Computed values

* bare w-ZnO(101̄0), Si atom (in Cl3Si; bonded to 3 Cl, and to O of the surface) of the adsorbed product of the step Si2Cl6 → SiCl3* + SiCl3* (SiCl3 = trichlorosilyl), at a coverage of 0.75/nm²: r2SCAN ΔSCF on r2SCAN+rVV10 geometries (remark: not checked against measurements; the product may have lower forms) core-level Si 2p3/2 binding-energy shift (relative to Si bonded to 3 Cl and Si in gaseous Si2Cl6) -0.51 eV, initial-state part of the Si 2p3/2 shift (relative to Si bonded to 3 Cl and Si in gaseous Si2Cl6) 0.25 eV, final-state (screening) part of the Si 2p3/2 shift (relative to Si bonded to 3 Cl and Si in gaseous Si2Cl6) -0.76 eV
* OH-terminated m-HfO₂(1̄11) (terminal OH: 2.3 nm⁻², bridging OH: 2.3 nm⁻²), Si atom (in H3OSi; bonded to 2 H and O, and to 2 O of the surface) of the adsorbed product of the step O-SiH2(NHtBu)* + H2O → O-SiH2(OH)* + tBuNH2 (earlier: SiH2(NHtBu)2 binds at O-H and loses NHtBu as tBuNH2), at a coverage of 0.76/nm²: r2SCAN ΔSCF on r2SCAN+rVV10 geometries (remark: not checked against measurements; the product may have lower forms) core-level Si 2p3/2 binding-energy shift (relative to Si bonded to 2 H and 2 N in gaseous SiH2(NHtBu)2) 0.45 eV, initial-state part of the Si 2p3/2 shift (relative to Si bonded to 2 H and 2 N in gaseous SiH2(NHtBu)2) 1.56 eV, final-state (screening) part of the Si 2p3/2 shift (relative to Si bonded to 2 H and 2 N in gaseous SiH2(NHtBu)2) -1.11 eV
* hydroxyl-covered monoclinic ZrO₂(1̄11) with a bridging OH density of 4.5 × 10¹⁴ cm⁻², Si atom (bonded to H and 3 N) of intact adsorbed SiH(NMe2)3, at a coverage of 0.75/nm²: PBEsol ΔSCF on r2SCAN+rVV10 geometries (remark: not checked against measurements; a bond of the surface opens) core-level Si 2p3/2 binding-energy shift (relative to Si bonded to H and 3 N in gaseous SiH(NMe2)3) 0.24 eV